Calculated properties

Q: What does r²SCAN+rVV10 give for the monoclinic HfTe3(001)/cubic KNiF3(110) interface?
A: The shortest nearest-neighbour distance across the interface is 3.38 Å and the interfacial dipole is 0.13 eV.

Q: What does r²SCAN+rVV10 with HSE06 band edges give for rhombohedral SnSb2Te4(0001) with a monoclinic As2Te3(001) overlayer?
A: The valence band offset (As2Te3 relative to SnSb2Te4) is 0.03 eV and the conduction band offset (As2Te3 relative to SnSb2Te4) is 0.48 eV.

Q: What does DFT-r2SCAN give for a Hf5Sn3/CdZnTe2(001) Schottky junction?
A: The interface energy is 0.35 J m-2.

Task: estimate the DFT-r2SCAN result for amorphous Ge2Ta2O9 on GaN (remark: a learned potential made the glass).
Answer: density of the dielectric 5.073 g/cm3 and insulator's high-frequency relative permittivity ε∞ 3.100

Task: estimate the r²SCAN+rVV10 with HSE06 band edges result for orthorhombic Y3TaO7(100) with a monoclinic AlNbO4(110) overlayer.
Answer: valence band offset (AlNbO4 relative to Y3TaO7) -1.37 eV and conduction band offset (AlNbO4 relative to Y3TaO7) -1.32 eV

Task: estimate the HSE06+SOC result for the interface of AlxGa1−xP (x = 0.6875) with AlAs1−xPx (x = 0.5625), coherently strained to (001)-oriented In0.0625Al0.9375P.
Answer: conduction band offset (AlAs0.4375P0.5625 relative to Al0.6875Ga0.3125P) -0.090 eV, valence band offset (Al0.6875Ga0.3125P relative to AlAs0.4375P0.5625) -0.121 eV, calculated bandgap of Al0.6875Ga0.3125P 2.173 eV and calculated bandgap of AlAs0.4375P0.5625 1.962 eV

Task: estimate the DFT-r2SCAN result for a MoNi4/β-Ga2O3(001) Schottky junction.
Answer: interface energy 2.21 J m-2

Task: estimate the HSE06+SOC result for AlAs0.3125Sb0.6875/GaSb on GaSb(001).
Answer: conduction band offset (GaSb relative to AlAs0.3125Sb0.6875) -0.247 eV, valence band offset (AlAs0.3125Sb0.6875 relative to GaSb) -0.531 eV, calculated bandgap of AlAs0.3125Sb0.6875 1.368 eV and calculated bandgap of GaSb 0.589 eV

Q: What does r²SCAN+rVV10 give for zinc-blende AlSb(100) with a cubic GaSb(100) overlayer, coincidence cell 2?
A: The valence band offset (GaSb relative to AlSb) is 0.48 eV.
Experimentally, the interface of GaSb with AlSb has a valence band offset of 0.42 eV (in size, AlSb grown on GaSb).

Q: What does r²SCAN+rVV10 with HSE06 band edges give for orthorhombic Sr3As4(110) contacted by tetragonal YSi2(001) (remark: this method failed a lab check: a barrier's change between two metals on one substrate)?
A: The Schottky barrier to the conduction band is 0.41 eV and the Schottky barrier to the valence band is 0.72 eV.

Q: What does r²SCAN+rVV10 with HSE06 band edges give for orthorhombic RuGa2(010) contacted by cubic La(111) (remark: this method failed a lab check: a barrier's change between two metals on one substrate)?
A: The Schottky barrier to the conduction band is 0.76 eV and the Schottky barrier to the valence band is -0.17 eV.

Q: What does r²SCAN+rVV10 give for Fd-3m C(110) on Pm-3m NiAl(110) (remark: an idealized interface; this method failed its lab check)?
A: The relaxed-ion A/C of the interface is -4.2 m²/F and the extra SiO₂-equivalent thickness with electronic and lattice screening is -1.5 Å.